At the HSE06 level, the phosphorus-hydrogen pair (P$_{Si}$–H$_{i}$) in 4H-CSi (P6$_{3}$mc, no. 186) (most favourable atomic arrangement for each defect charge) (remark: the pair may not be bound; not checked against measurements) shows a change in formation energy at a hydrostatic volume change of -1.5% (charge +2, Fermi level at the valence band top) of -8 meV, a change in formation energy at a hydrostatic volume change of +1.5% (charge +2, Fermi level at the valence band top) of 6 meV, a change in formation energy at -2% biaxial strain in the (001) plane (charge +2, Fermi level at the valence band top) of 111 meV, a change in formation energy at -1% strain under uniaxial stress along [100] in the most favourable orientation (charge +2, Fermi level at the valence band top) of 106 meV and a change in formation energy at +1% strain under uniaxial stress along [100] in the most favourable orientation (charge +2, Fermi level at the valence band top) of 49 meV. At the HSE06 level, Sn on Si's site next to a vacancy of Si in diamond cubic Si (Fd-3m) (in its lowest form at each charge) shows a change in formation energy at a hydrostatic volume change of -1.5% (charge +1, Fermi level at the valence band top) of -100 meV, a change in formation energy at a hydrostatic volume change of +1.5% (charge +1, Fermi level at the valence band top) of 85 meV, a change in formation energy at -2% biaxial strain in the (001) plane in the most favourable orientation (charge +1, Fermi level at the valence band top) of -184 meV, a change in formation energy at +2% biaxial strain in the (001) plane in the most favourable orientation (charge +1, Fermi level at the valence band top) of 231 meV, a change in formation energy at -1% strain under uniaxial stress along [110] in the most favourable orientation (charge +1, Fermi level at the valence band top) of -33 meV and a change in formation energy at +1% strain under uniaxial stress along [110] in the most favourable orientation (charge +1, Fermi level at the valence band top) of -12 meV. At the HSE06 level, Ge on Al's site next to a vacancy of Al in wurtzite AlN (P63mc) (in its lowest form at each charge) (remark: not checked against measurements) shows a change in formation energy at a hydrostatic volume change of -1.5% (charge -2, Fermi level at the valence band top) of 107 meV, a change in formation energy at a hydrostatic volume change of +1.5% (charge -2, Fermi level at the valence band top) of -120 meV, a change in formation energy at -2% biaxial strain in the (001) plane (charge -2, Fermi level at the valence band top) of 643 meV, a change in formation energy at +2% biaxial strain in the (001) plane (charge -2, Fermi level at the valence band top) of -787 meV, a change in formation energy at -1% strain under uniaxial stress along [100] in the most favourable orientation (charge -2, Fermi level at the valence band top) of 130 meV and a change in formation energy at +1% strain under uniaxial stress along [100] in the most favourable orientation (charge -2, Fermi level at the valence band top) of -142 meV. According to HSE06, the fluorine-fluorine pair (F$_{N}$–F$_{N}$) in α-GaN (most favourable atomic arrangement for each defect charge) (remark: the pair may not be bound; not checked against measurements) has a change in formation energy at a hydrostatic volume change of -1.5% (charge +4, Fermi level at the valence band top) of 303 meV, a change in formation energy at a hydrostatic volume change of +1.5% (charge +4, Fermi level at the valence band top) of -303 meV, a change in formation energy at -2% biaxial strain in the (001) plane (charge +4, Fermi level at the valence band top) of 899 meV, a change in formation energy at +2% biaxial strain in the (001) plane (charge +4, Fermi level at the valence band top) of -404 meV, a change in formation energy at -1% strain under uniaxial stress along [100] in the most favourable orientation (charge +4, Fermi level at the valence band top) of 296 meV and a change in formation energy at +1% strain under uniaxial stress along [100] in the most favourable orientation (charge +4, Fermi level at the valence band top) of -29 meV. According to HSE06, W on Hf's site in HfO2 (Pca21) (in its lowest form at each charge) (remark: the supercell may bias an open shell's anisotropy; not checked against measurements) has a change in formation energy at a hydrostatic volume change of -1.5% (charge +1, Fermi level at the valence band top) of -98 meV, a change in formation energy at a hydrostatic volume change of +1.5% (charge +1, Fermi level at the valence band top) of 84 meV, a change in formation energy at -2% biaxial strain in the (001) plane (charge +1, Fermi level at the valence band top) of -170 meV, a change in formation energy at -1% strain under uniaxial stress along [100] (charge +1, Fermi level at the valence band top) of -6 meV and a change in formation energy at +1% strain under uniaxial stress along [100] (charge +1, Fermi level at the valence band top) of -1 meV.